r2SCAN predicts that an O atom (bonded to 2 In and 1 Ga; to 2 In, 1 Ga and 1 Zn without the defect; 3.15 Å from the defect) at an O vacancy (charge 0; the missing O was bonded to 2 Ga and 1 Zn; nearest metals Ga at 1.4 Å, Ga at 1.5 Å, Zn at 2.8 Å, In at 2.9 Å and In at 3.4 Å) in amorphous-phase InGaZnO$_4$ (remark: not checked against measurements; a learned potential made the glass; includes a lasting rearrangement of the glass; with the core hole its sign may differ) has an O 1s binding energy shift in the initial-state approximation, relative to the O mean in the pristine film of -0.01 eV and an initial-state ΔBE(O 1s) vs. the same atom without the defect of -0.55 eV.